r2SCAN with half a core hole run on amorphous mixed oxide of indium, gallium and zinc in the atomic proportions 4:2:3, O atom (of those within 4 Å) whose 1s level changes most at an O vacancy (charge 0) (remark: such values missed their lab check; a learned potential made the glass; some sites may ionize in a larger cell; some sites include a lasting rearrangement of the glass) finished: O K-edge XAS centroid shift std. dev. (1σ, 23 sites) = 0.21 eV, mean change in the first moment of the O K-edge absorption spectrum of each atom on introducing the defect, over the 3 O atoms bonded to 2 In, 1 Ga and 1 Zn = -0.21 eV, shift of the intensity-weighted mean energy of the oxygen K-edge absorption from the same atom's defect-free value, averaged across the 4 sites where the absorber is bound to 3 In and 1 Zn = -0.18 eV, mean change in the first moment of the O K-edge absorption spectrum of each atom on introducing the defect, over the 4 O atoms bonded to 1 In, 1 Ga and 1 Zn = 0.10 eV
LAK with a full core hole on r2SCAN geometries run on a-InGaZnO₄ at a low density of 5.24 g/cm³, hydroxyl's O at interstitial H (charge +1) (remark: such values missed their lab check; a learned potential made the glass; some sites aren't minima in HSE06; some sites include a lasting rearrangement of the glass) finished: O K-edge XAS centroid shift std. dev. (1σ, 36 sites) = 0.21 eV, shift of the intensity-weighted mean energy of the oxygen K-edge absorption from the same atom's defect-free value, averaged across the 5 sites where the absorber is bound to 1 Ga and 1 Zn = 0.79 eV, site-matched ΔEc of the O K edge relative to the pristine host, averaged over 4 sites bonded to 2 In = 0.81 eV, shift of the intensity-weighted mean energy of the oxygen K-edge absorption from the same atom's defect-free value, averaged across the 6 sites where the absorber is bound to 2 In and 1 Zn = 0.77 eV, shift of the intensity-weighted mean energy of the oxygen K-edge absorption from the same atom's defect-free value, averaged across the 5 sites where the absorber is bound to 1 In and 1 Ga = 0.98 eV, mean change in the first moment of the O K-edge absorption spectrum of each atom on introducing the defect, over the 3 O atoms bonded to 1 In, 1 Ga and 1 Zn = 0.78 eV